Computed values

Task: estimate the DFT-PBEsol result for the band of the Si-Si stretch of SiH3 bonded to Si (one mode per cell) at the reacting site after the step Si2H6(g) → Si2H5* + H* (at neighbouring atoms of two dimers in one row (bare Si and bare Ge)) on bare Si(001)-2×1 (2.4 nm² cell) (remark: the product may have lower forms).
Answer: ⟨d⟩ of the stretching bonds 2.355 angstrom